HfZrO4 in Pc, F_O–F_O pair, polar orthorhombic phase, Hf and Zr in alternate (001) planes, charge +1, spin 1/2, on the O site with 1 Hf and 2 Zr at a mean 2.11 Å and the O site with 2 Hf and 1 Zr at a mean 2.11 Å, about C1 symmetry, nucleus: Zr with 5 O at 2.13 to 2.22 Å and 2 F at 2.18 to 2.33 Å, with the most spin by HSE06 (remark: hardly checked against measurements for such a metal; this charge is never the stable one; much of the isotropic part may be the PAW potential's error; the isotropic part is numerically unsure by about 3 MHz; the orbital term is left out, and may be large; the isotropic part lacks core polarization) -> ⁹¹Zr principal hyperfine coupling constant of smallest magnitude 49.8 MHz, ⁹¹Zr hyperfine interaction tensor eigenvalue of second-largest magnitude 115 MHz, A(⁹¹Zr) principal value (largest in magnitude) 120 MHz
monoclinic ZrO2 in P21/c, C on O's site next to Y on Zr's site, charge 0, spin 1/2, on the O site with 3 Zr at a mean 2.09 Å, about C1 symmetry, nucleus: Zr with 6 O at 2.09 to 2.31 Å and 1 C at 2.25 Å, 2.25 Å from the atom with the most spin by HSE06 (remark: the isotropic part is numerically unsure by about 3 MHz; the isotropic part lacks core polarization) -> ⁹¹Zr principal hyperfine coupling constant of smallest magnitude 8.80 MHz, ⁹¹Zr hyperfine interaction tensor eigenvalue of second-largest magnitude 12.5 MHz, A(⁹¹Zr) principal value (largest in magnitude) 13.1 MHz